Computed values

r2SCAN+rVV10 gives Ba8SbP4 [F-43m] a mean Bader basin volume (Ba) of 39.2 Å³, a mean Bader basin volume (Sb) of 91.2 Å³ and a mean Bader basin volume (P) of 48.3 Å³.
DFT-r2SCAN gives Hf2TiPd2Cu2As4 [Pm] a mean Bader basin volume (Hf) of 13.8 Å³, a mean Bader basin volume (Ti) of 11.0 Å³, a mean Bader basin volume (Pd) of 18.3 Å³, a mean Bader basin volume (Cu) of 12.9 Å³ and a mean Bader basin volume (As) of 21.4 Å³.
DFT-r2SCAN gives ordered Y₂ZnIn₀.₅Al₀.₅ [R3̄m] a mean Bader basin volume (Y) of 17.9 Å³, a mean Bader basin volume (Zn) of 26.4 Å³, a mean Bader basin volume (In) of 35.1 Å³ and a mean Bader basin volume (Al) of 31.8 Å³.
r2SCAN+rVV10 predicts that InSnF₃ [Cm] has a mean Bader basin volume (In) of 28.1 Å³, a mean Bader basin volume (Sn) of 24.2 Å³ and a mean Bader basin volume (F) of 14.6 Å³.
DFT-r2SCAN gives KAu(SO₄)₂ [P1̄] a mean Bader basin volume (K) of 20.1 Å³, a mean Bader basin volume (Au) of 18.9 Å³, a mean Bader basin volume (S) of 3.7 Å³ and a mean Bader basin volume (O) of 15.4 Å³.
DFT-r2SCAN gives Mg₃Ag [P6₃cm] a mean Bader basin volume (Mg) of 9.0 Å³ and a mean Bader basin volume (Ag) of 55.6 Å³.
DFT-r2SCAN predicts that Ni5Zn2GaB2 [P4/mbm] has a mean Bader basin volume (Ni) of 11.1 Å³, a mean Bader basin volume (Zn) of 10.9 Å³, a mean Bader basin volume (Ga) of 12.3 Å³ and a mean Bader basin volume (B) of 7.4 Å³.
DFT-r2SCAN gives La8IrAg2 [C2/m] a mean Bader basin volume (La) of 29.4 Å³, a mean Bader basin volume (Ir) of 36.2 Å³ and a mean Bader basin volume (Ag) of 34.7 Å³.